With transition-state theory on rev-vdW-DF2//r²SCAN+rVV10, we obtain for tetrakis(dimethylamido)hafnium adsorbed on a full inhibitor layer of phenylphosphonic acid (bound by PhPO3H2 + OH* → PC6H5O3* + H* + H2O; 3.3 per nm²), less one molecule per cell, on amorphous HfO2 with 6.7 OH per nm² (1.19 nm² cell, gas at 10 Pa) (remark: not checked against measurements; one patch of a glass that a learned potential made; with estimated vibrations) a log10 of the equilibrium fractional coverage by the intact molecule, ignoring reactions (250 °C) of -9.0.

With r²SCAN+rVV10, we obtain for the reaction Ru(EtCp)2 → C14H17Ru* + H* (by C-H scission; Ru(EtCp)2 = bis(ethylcyclopentadienyl)ruthenium) at a full inhibitor layer of butylsilane (bound by SiH3(nBu) → SiC4H10* + H2; 6.3 per nm²), less one molecule per cell, on bare Ru(0001) slab (1.57 nm² supercell) (remark: not checked against measurements; from a constrained structure, not a true saddle; the reference layer relaxed to a lower form) a transition-state energy (relative to the separated reactants) of 4.21 eV, an activation barrier (from the adsorbed state) of 4.86 eV and a shift of the transition-state energy by the inhibitor (inhibited less uninhibited surface, each at its best site) of 6.51 eV.